Formula & Space group & Case & Theory & Remark & Result \\
\hline
amorphous Al$_2$O$_3$ surface bearing 7.2 OH groups per nm² & - & reaction O-H* + RuCpEt(CO)2 → O-Ru(C5H5)(CO)2* + C2H6 (RuCpEt(CO)2 = dicarbonyl(cyclopentadienyl)(ethyl)ruthenium), in-plane cell area 1.11 nm² & ωB97M-V//r2SCAN+rVV10 & r2SCAN+rVV10 missed its lab check on barriers; includes a surface proton's move; one patch of a glass that a learned potential made; the saddle may be that of another motion; the slab has a lower form & activation barrier (from the adsorbed state) 1.71 eV \\
gaseous NbBr5 & - & name: niobium pentabromide & ωB97M-V//ωB97X-D3(BJ) & - & Br 4p share of the orbital emptied by vertical ionization 99 %; root-mean-square radius of the orbital emptied by vertical ionization 2.3 Å \\
free-standing rutile (P42/mnm) GeO$_2$(100) slab with 8 cation layers & - & bare surfaces & r2SCAN on r2SCAN+rVV10 geometries & not checked against measurements & surface energy (mean of both faces) 1.20 J/m2; energy relative to the bulk rutile (P42/mnm) phase 236.1 meV per cation; magnitude of the difference between its faces' vacuum levels 0.00 eV \\
asymmetric 50.1° grain boundary (2 -3 0)/(-2 8 -7) (Σ39) in fcc Ir & - & - & RPBE & not checked against measurements & grain boundary energy 1.72 J/m² \\
the gas-phase reaction Al(CH3CH(CH2)CH3)2(iPr-amd) → Al(CH3CH(CH2)CH3)(iPr-amd)(CH3) + CH3CHCH2 & - & iPr-amd: N,N'-diisopropylacetamidinate & rev-vdW-DF2//PBE0-D3(BJ) & the same calculation in ωB97M-V missed its lab check on main-group barriers & activation enthalpy at 298 K (one step) 211.8 kJ/mol \\
gaseous BuPO3H2 & - & name: butylphosphonic acid & r2SCAN-D4//ωB97X-D3(BJ) & not checked against measurements & adiabatic ionization energy (the cation is rearranged) 8.32 eV \\
SiH3N(CH3)2 adsorbed on Si-terminated IrSi(011) (axes b < a < c) & - & - & rev-vdW-DF2 & a pose with a barely broken bond is lower; some starts fell apart, so it may be short-lived & zero-point energy change on adsorption 0.06 eV; net Bader charge on the adsorbate -0.02 e; work function change on adsorption (one adsorbate per 1.57 nm²) -0.88 eV; highest harmonic wavenumber of the adsorbate 3026 cm-1 \\
β-Si$_3$N$_4$(0001) slab carrying 6.0 OH and 6.0 NH surface groups per nm² & - & tetrakis(dimethylamido)hafnium adsorbed on a full inhibitor layer of bis(dimethylamino)dimethylsilane (bound by SiMe2(NMe2)2 + H* → SiC4H12N* + C2H7N; 2.0 per nm²), in-plane cell area 1.50 nm² & r2SCAN+rVV10 & the slab has a lower form & shortest distance from the molecule's Hf to an inhibitor's H 3.40 Å; height of the precursor's Hf above the undisturbed layer's top heavy atom 3.9 Å; net Bader charge of the adsorbed molecule 0.01 e \\
wurtzite GaN & P63mc & interstitial Ga, net spin 0 μB at charge +3 and 1 μB at charge +2 & HISS & this method missed its lab check & transition level above valence band (+3/+2) 2.36 eV; transition level below conduction band (+3/+2) 1.70 eV \\
gaseous B(OiPr)2 & - & name: diisopropoxoboron & ωB97M-V//ωB97X-D3(BJ) & not checked against measurements & vertical ionization energy 7.38 eV; adiabatic ionization energy 5.36 eV; vertical electron affinity 0.20 eV; adiabatic electron affinity 0.58 eV; anion vertical detachment energy 0.98 eV \\
gas-phase reaction Ir(acac)(chd) → Ir(chd) + acac & - & acac: acetylacetonato, chd: 1,3-cyclohexadiene & PBE0-D3(BJ) & not checked against measurements & bond dissociation enthalpy at 298 K 492.4 kJ/mol; reaction entropy at 298 K and 1 bar 223 J/(mol K) \\
Mg on Ta's site in amorphous TaN & - & mean over sites & r2SCAN meta-GGA & not checked against measurements; a learned potential made the glass & substitution energy (against bulk Mg and bulk Ta) 0.44 eV \\
amorphous 1:1:2 indium-gallium-zinc oxide & - & O atom (bonded to 1 In, 1 Ga and 2 Zn at 1.88 to 2.12 Å), pristine, quenched model 2 & HSE06 on r2SCAN geometries & such values missed their lab check; a learned potential made the glass & quadrupole coupling C_Q of ¹⁷O -2.71 MHz \\
few-layer MoSe$_2$ (N = 5, stacking order AbA BcB AbA BcB AbA) & - & registry given bottom first, anions in caps & r2SCAN+rVV10 & not checked against measurements & interlayer binding energy (per interface) 21.73 meV/Å² \\
clean (0001) surface of ruthenium & - & full inhibitor layer of acetic acid (bound by AcOH → C2H3O2* + ½ H2), 1.57 nm² periodic slab, molecular surface concentration 7.6 nm⁻² & r2SCAN+rVV10 & - & mean length of the O-Ru bonds to the surface 2.08 Å; mean Bader charge of a molecule's largest adsorbed fragment -0.57 e; change in the cell's dipole moment from the uninhibited surface (positive if its positive end points outward) 1.76 e Å \\
wurtzite AlN alloyed with Ga and Lu at 16.7% and 16.7% of the cation sites, respectively & - & 0 GPa, Al$_{32}$Ga$_8$Lu$_8$N$_{48}$ quasirandom supercell, single configuration, one polar domain & r2SCAN meta-GGA & not checked against measurements & piezoelectric constant e33 1.63 C/m²; piezoelectric constant e31 -0.59 C/m²; piezoelectric constant e15 -0.30 C/m²; piezoelectric constant e31,f of a clamped film -1.24 C/m² \\
electron-induced dipolar dissociation of gaseous MoFCl$_3$ into Cl⁻ and MoFCl$_2$⁺ & - & - & r2SCAN-D4//ωB97X-D3(BJ) & not checked against measurements & thermochemical threshold energy at 0 K 8.93 eV \\
gaseous SiMe3(NH2)⁺ & - & doublet, cation of: aminotrimethylsilane & ωB97X-D3(BJ) & - & largest C-Si-N angle 106 degrees \\
gas-phase reaction HF + Si(OH)(OSiH3)3 → H2O + SiF(OSiH3)3 & - & second reactant: a molecular model of a lone silanol; surface modeled: silica & r2SCAN-D4//ωB97X-D3(BJ) & not checked against measurements & activation enthalpy at 298 K (from separated reactants, singlet path) 51.7 kJ/mol \\
a free-standing (-201) film of 6 cation layers cut from β (C2/m) Ga2O3 & - & indexed on a 12.2 × 3.0 × 5.8 Å cell, at +2% biaxial strain, bare & PBEsol on r2SCAN+rVV10 geometries & not checked against measurements & surface energy (mean of both faces, relative to the equally strained crystal) 0.81 J/m2; energy relative to the bulk β (C2/m) phase without strain 213.0 meV per cation; energy of the equally strained crystal that it was cut from relative to the bulk β (C2/m) phase without strain 16.1 meV per cation; magnitude of the difference between its faces' vacuum levels 0.00 eV \\
wurtzite AlN & - & Y–vacancy defect pair (Y$_{\mathrm{Al}}$–V$_{\mathrm{Al}}$), overall spin moment 2 μB when the defect charge is -1, 1 μB when it is -2, metastable arrangement when it is -2 & r2SCAN + one-dimensional multiphonon theory with HSE06 coupling & from an extrapolated curve; other routes probably dominate; such values missed their lab check badly, and real capture can be far faster & direct multiphonon capture cross-section at 300 K (hole capture at charge -2) 2.4e-20 cm² \\
α-quartz SiO2 & P3221 & Y on Si's site, net spin 1 μB at charge 0 and 0 μB at charge -1 & HISS & it has rearranged away from the named sites; one vibration describes it poorly; such values missed their lab check & Huang Rhys factor (charge 0, from the geometry of charge -1) 57; effective phonon energy (charge 0, along the 0/-1 configuration coordinate) 22 meV; Huang Rhys factor (charge -1, from the geometry of charge 0) 110; effective phonon energy (charge -1, along the 0/-1 configuration coordinate) 25 meV; emission width at 0 K (electron capture at charge 0) 0.53 eV \\
SiCHCH$_2$ on the Al-terminated (001) surface of θ-phase CuAl$_2$ & - & - & optB88-vdW//rev-vdW-DF2 & the same calculation in rev-vdW-DF2 missed its lab check & formation energy (against CH4(g), SiH4(g) and H2(g)) 1.72 eV \\
thermal ALD of RuAl on Al-terminated RuAl(100) from [RuCl2(CO)3]2, then AlCl3, then H2 & - & doses: 10 Pa for 2 s then 100 Pa for 10 s then 100 Pa for 10 s, with 5 s purges & a mean-field microkinetic model on RPBE//rev-vdW-DF2 (worse than guessing on published processes) & this model missed its lab check; growth from the precursor alone may be false; the model has no sink for the precursor's carbon, so any that stays limits growth; no growth of RuAl; that may be false, as this functional puts deposition too far uphill; not yet steady & net Al growth per cycle (300 °C) 0.00 atoms/nm²; net Ru growth per cycle (300 °C) 0.016 atoms/nm² \\
(La + V)-doped rutile TiO$_2$ (8-f.u. cell, Ti sites substituted with 1 La and 1 V) & - & most stable of the configurations tested, unstressed P1 structure, axes as in ideal rutile with a ≤ b & GGA-PBEsol & the same calculation in r2SCAN+rVV10 missed its lab check; the rutile cell is partly reconstructed; the cell is polar, so this may be a frozen ferroelectric's response; undoped rutile TiO2 comes out much too soft & soft-mode frequency along a 246 cm-1; soft-mode frequency along b 67 cm-1; soft-mode frequency along c 101 cm-1; soft-mode share of the ionic permittivity along a 0.17; soft-mode share of the ionic permittivity along b 0.13; soft-mode share of the ionic permittivity along c 0.32 \\
Ca + Ag system (two neutral atoms in free space) & - & lowest-lying electronic state obtained & scalar-relativistic r2SCAN & - & highest occupied orbital energy (0.25 Å apart) -3.76 eV; highest occupied orbital energy (0.3 Å apart) -5.20 eV; highest occupied orbital energy (0.35 Å apart) -5.93 eV; highest occupied orbital energy (0.4 Å apart) -4.02 eV; highest occupied orbital energy (0.45 Å apart) -1.32 eV; highest occupied orbital energy (0.5 Å apart) -2.41 eV \\
wz-Al$_{0.83}$Sc$_{0.17}$N with a cation-site Gd concentration of 12.5% & - & no applied stress, one quasirandom Al$_{34}$Sc$_8$Gd$_6$N$_{48}$ supercell, lowest-energy route found for polarity inversion of 48 f.u., path unconstrained & r2SCAN meta-GGA & not checked against measurements & switching barrier 38.4 meV per formula unit \\
16-formula-unit anatase TiO$_2$ cell containing 1 Ca_Ti and 2 F_O & - & most stable ordering identified (P-4m2), optimized at zero stress, undistorted anatase axes labeled so that a ≤ b, single-domain state at 0 K and fixed strain & GGA-PBEsol & the same calculation in r2SCAN+rVV10 missed its lab check & mean static permittivity 43.7; static permittivity along a 52.5; static permittivity along b 52.5; static permittivity along c 26.1 \\
amorphous MoO$_3$ slab with a surface OH density of 4.1 per nm², modeling the native oxide on molybdenum & - & reaction O-H* + MoOCl4 → O-MoCl4(OH)*, 10 Pa gas pressure, 1.46 nm² cell & transition-state theory on r2SCAN+rVV10 & this method missed its lab check on sticking probabilities; an upper limit; from a constrained structure, not a true saddle; one patch of a glass that a learned potential made; with estimated vibrations & log10 of the prefactor of the reaction from the adsorbed state in s⁻¹ (250 °C) 12.5; log10 of the rate constant of the reaction from the adsorbed state in s⁻¹ (250 °C) 0.8 \\
pristine (010) facet of Pnma NiSi (smallest lattice constant b) & - & C atom (bonded to H and 2 C, and to Ni of the surface; one of 2 alike) of intact adsorbed aniline, at a coverage of 0.89/nm² & r2SCAN ΔSCF on r2SCAN+rVV10 geometries & not checked against measurements; the thin slab distorts; the surface is metastable, as it has a lower form & core-level C 1s binding-energy shift (relative to C bonded to H and 2 C in gaseous aniline, 1.39 and 1.39 Å from its heavy neighbours, after adding the adsorbate-free surface's work function) -0.53 eV; initial-state part of the C 1s shift (relative to C bonded to H and 2 C in gaseous aniline, 1.39 and 1.39 Å from its heavy neighbours, after adding the adsorbate-free surface's work function) 2.13 eV; final-state (screening) part of the C 1s shift (relative to C bonded to H and 2 C in gaseous aniline, 1.39 and 1.39 Å from its heavy neighbours, after adding the adsorbate-free surface's work function) -2.66 eV \\
Al(C2H5)Cl adsorbed on Al-terminated Al3Ta(110) & - & - & optB88-vdW//rev-vdW-DF2 & the same calculation in rev-vdW-DF2 missed its lab check & formation energy (against Al(s), CH4(g), HCl(g) and H2(g)) -0.90 eV \\
the aqueous cleavage of the Si-N bond of Si(NH2)3-NH2 (a cluster model of silicon nitride) by HF with acetic acid & - & 3 further explicit waters, etchant at 1 mol/L, its parts already together, an alternative to the lowest path found, associative path & ωB97M-V/SMD//B3LYP-D4 & this method missed its lab check; ωB97M-V's Si-N barriers are far below those from measured etch rates & Gibbs energy barrier at 25 °C (largest rise from the reactants or any minimum reached first) 39.4 kJ/mol \\